First-principles data

Within HISS, a Cu2NiCo(11-20) slab (R-3m) (thickness t = 3.7 Å) (remark: doubtful: the cells may be in different spin or electronic states, so their differences needn't come from the stated change) is found to have a magnetic moment of 0.78 μB per atom. Within AM05, Ir3Nb (R-3m) is found to have a density of states within about 0.4 eV of the Fermi level of 0.437 states/eV per atom. Within DFT (LDA), neutral V_N (site 2 of 6) in AlB2N3 (Pm) (periodic cell with 48 atoms) is found to have a net spin moment of the cell of 1 μB and a largest spin moment on one atom of 0.326 μB. Within HISS, Rh9La3P2 (P-3m1) is found to have a density of states within about 0.4 eV of the Fermi level of 0.445 states/eV per atom.